Au migration by the vacancy mechanism in Ti5Si3 (P63/mcm) (on Ti's site, paired with a vacancy of Ti) was studied in r2SCAN (remark: not checked against measurements; activation energies built on it missed their lab check), where its migration barrier (along [001]) equals 2.72 eV, its upper bound on the migration barrier (in all three dimensions) equals 3.20 eV and its top of the highest hop in which the guest moves (above the lowest guest-vacancy pair) equals 1.13 eV.
A vacant gallium site (VGa) in indium gallium zinc oxide (InGaZnO₄) (P2/m) (Ga and Zn ordered in rows, charge 0, spin 1/2, about C1 symmetry, nucleus: In with 6 O at 2.13 to 2.22 Å, 4.74 Å from the atom with the most spin) was studied in PBEsol on HSE06 geometries (remark: the state is in doubt; the sign means little, as η is near 1), where its quadrupole coupling eQVzz/h of ¹¹⁵In equals 144 MHz.
The reaction 1/2 Cl2(g) → Cl(surface) on Cl-covered Ir(111) at a coverage of 1.3 Cl atoms/nm², starting from the clean surface (0.76 nm² cell) was studied in RPBE//r2SCAN+rVV10 (remark: r2SCAN+rVV10 missed its lab check), where its mean reaction energy (from zero up to this coverage) equals -1.25 eV.
Within rev-vdW-DF2, CH₃CH₂CH₂CH₃/Rh(111) (remark: this method missed its lab check on binding energies) is found to have a harmonic free energy of adsorption at 10 Pa (200 °C) of 0.54 eV, a harmonic free energy of adsorption at 10 Pa (300 °C) of 0.77 eV and a harmonic free energy of adsorption at 10 Pa (400 °C) of 1.00 eV.
A fluorine-for-oxygen substitution (FO) in hafnium zirconate (HfZrO₄) (P2₁) (an ordered alloy, on the 2a site with 2 Zr + 1 Hf + 1 O neighbours at a mean 2.21 Å) was studied in DD-RSH-CAM (remark: a charge may not be stable; this method missed its lab check on levels), where its zero phonon line (hole capture at charge 0) equals 5.93 eV, its relaxation energy (hole capture at charge 0) equals 0.99 eV, its mean phonon energy (hole capture at charge 0) equals 71 meV, its lower bound on the Huang Rhys factor (hole capture at charge 0) equals 14.0, its classical barrier to nonradiative capture (hole capture at charge 0) equals 6.14 eV and its emission peak if radiative (hole capture at charge 0) equals 4.94 eV.
The reaction Zn* + 2 Hacac(g) → Zn vacancy holding 2 H + Zn(acac)2(g) at a top Zn atom (originally bonded to 3 O) on bare wurtzite ZnO(10-10) (1.34 nm² cell) was studied in rev-vdW-DF2//r2SCAN+rVV10 (remark: r2SCAN+rVV10 missed its lab check on which materials etch), where its overall reaction energy per atom removed equals -0.81 eV.
A chlorine interstitial defect (Clᵢ) in zircon-type hafnium(IV) silicate (with the pure elements as reservoirs) was studied in r2SCAN with HSE06 band edges (remark: a lower state may be missing; not checked against measurements), where its formation energy with Fermi level in mid gap equals 5.33 eV and its most stable charge with Fermi level in mid gap equals -1 e.
Within r2SCAN-D4//ωB97X-D3(BJ), the gas-phase ion-pair formation e⁻ + AlMe(SMe) → Al(SMe)⁺ + CH3⁻ + e⁻ (remark: not checked against measurements) is found to have a thermochemical threshold energy at 0 K of 9.99 eV.